Zr7N8 (space group C2/m) by r2SCAN+rVV10 → lowest of the three principal plasma energies 3.71 eV, second-largest principal plasma energy ħω_p as a fraction of the largest 0.91, integrated solar absorptance A_sol of an optically flat surface 42 %, visible light transmittance of a film 10 nm thick 74 %, Q_LSP (−ε′/ε″) at 633 nm 1.03, reflectance R at λ = 633 nm 60 %
Al4Ga4Mn4Y (space group I4/mmm), wavelength: 555, thickness: 10 by r2SCAN → lowest of the three principal plasma energies 1.45 eV, second-largest principal plasma energy ħω_p as a fraction of the largest 0.91, reflectance R at λ = 555 nm 55 %, Q_LSP (−ε′/ε″) at 555 nm 0.05, CIELAB L* 79, red–green coordinate a* 1
Be2Co3Lu (space group P6/mmm), wavelength: 633, thickness: 10 by PBEsol → lowest of the three principal plasma energies 3.63 eV, second-largest principal plasma energy ħω_p as a fraction of the largest 0.64, reflectance R at λ = 633 nm 64 %, Q_LSP (−ε′/ε″) at 633 nm 0.51, CIELAB L* 82, red–green coordinate a* 0.00
CrB-type ScSi (space group Cmcm), wavelength: 190, thickness: 10 by r2SCAN → lowest of the three principal plasma energies 2.37 eV, second-largest principal plasma energy ħω_p as a fraction of the largest 0.50, reflectance R at λ = 190 nm 50 %, Q_LSP (−ε′/ε″) at 190 nm 0.39, CIELAB L* 71, red–green coordinate a* 0.00
Al5CdO8 (space group F-43m) by r2SCAN → lowest of the three principal plasma energies 3.01 eV, second-largest principal plasma energy ħω_p as a fraction of the largest 1, integrated solar absorptance A_sol of an optically flat surface 62 %, visible light transmittance of a film 10 nm thick 94 %, Q_LSP (−ε′/ε″) at 633 nm 0.00, reflectance R at λ = 633 nm 1 %
In2CuSe4 (space group I-4) by r2SCAN+rVV10 → lowest of the three principal plasma energies 2.54 eV, second-largest principal plasma energy ħω_p as a fraction of the largest 1, integrated solar absorptance A_sol of an optically flat surface 71 %, visible light transmittance of a film 10 nm thick 82 %, Q_LSP (−ε′/ε″) at 633 nm 0.00, reflectance R at λ = 633 nm 16 %
Zr4YN6 (space group Cmcm) by r2SCAN → lowest of the three principal plasma energies 1.39 eV, second-largest principal plasma energy ħω_p as a fraction of the largest 0.40, integrated solar absorptance A_sol of an optically flat surface 66 %, visible light transmittance of a film 10 nm thick 83 %, Q_LSP (−ε′/ε″) at 633 nm 0.00, reflectance R at λ = 633 nm 15 %
InCa4O5 (space group I4/m), wavelength: 633, thickness: 10 by PBEsol → lowest of the three principal plasma energies 0.63 eV, second-largest principal plasma energy ħω_p as a fraction of the largest 0.17, optical transmission window width above the lowest-energy plasmon 1.66 eV, reflectance R at λ = 633 nm 11 %, Q_LSP (−ε′/ε″) at 633 nm 0.00, CIELAB L* 43
MgTi3N4 (space group R-3m) by r2SCAN → lowest of the three principal plasma energies 2.43 eV, second-largest principal plasma energy ħω_p as a fraction of the largest 1, integrated solar absorptance A_sol of an optically flat surface 47 %, visible light transmittance of a film 10 nm thick 74 %, Q_LSP (−ε′/ε″) at 633 nm 0.29, reflectance R at λ = 633 nm 28 %
Y4Pd3Ga16 (space group P4/mmm), wavelength: 633, thickness: 10 by PBEsol → lowest of the three principal plasma energies 2.48 eV, second-largest principal plasma energy ħω_p as a fraction of the largest 1, reflectance R at λ = 633 nm 64 %, Q_LSP (−ε′/ε″) at 633 nm 0.15, CIELAB L* 84, red–green coordinate a* 0.00
LaSc2O4 (space group Cmcm) by r2SCAN → lowest of the three principal plasma energies 1.59 eV, second-largest principal plasma energy ħω_p as a fraction of the largest 0.44, integrated solar absorptance A_sol of an optically flat surface 64 %, visible light transmittance of a film 20 nm thick 83 %
Nb3Sr4O10 (space group Pbca), wavelength: 633, thickness: 10 by r2SCAN → lowest of the three principal plasma energies 1.22 eV, second-largest principal plasma energy ħω_p as a fraction of the largest 1, optical transmission window width above the lowest-energy plasmon 2.73 eV, reflectance R at λ = 633 nm 60 %, Q_LSP (−ε′/ε″) at 633 nm 1.48, CIELAB L* 35
D019 InTi3, wavelength: 532, thickness: 10 by PBEsol → lowest of the three principal plasma energies 1.87 eV, second-largest principal plasma energy ħω_p as a fraction of the largest 0.68, reflectance R at λ = 532 nm 56 %, Q_LSP (−ε′/ε″) at 532 nm 0.043, CIELAB L* 79, red–green coordinate a* -2
Zr5HfN6 (space group C2/m) by r2SCAN → lowest of the three principal plasma energies 7.55 eV, second-largest principal plasma energy ħω_p as a fraction of the largest 0.97, integrated solar absorptance A_sol of an optically flat surface 10 %, visible light transmittance of a film 10 nm thick 65 %, Q_LSP (−ε′/ε″) at 633 nm 9.63, reflectance R at λ = 633 nm 95 %
Hf2ScN3 (space group Immm) by r2SCAN → lowest of the three principal plasma energies 6.79 eV, second-largest principal plasma energy ħω_p as a fraction of the largest 0.98, integrated solar absorptance A_sol of an optically flat surface 16 %, visible light transmittance of a film 10 nm thick 80 %, Q_LSP (−ε′/ε″) at 633 nm 8.41, reflectance R at λ = 633 nm 94 %
Rb3O (space group P63/mcm) by r2SCAN → lowest of the three principal plasma energies 1.70 eV, second-largest principal plasma energy ħω_p as a fraction of the largest 0.72, integrated solar absorptance A_sol of an optically flat surface 75 %, visible light transmittance of a film 10 nm thick 88 %, Q_LSP (−ε′/ε″) at 633 nm 0.00, reflectance R at λ = 633 nm 15 %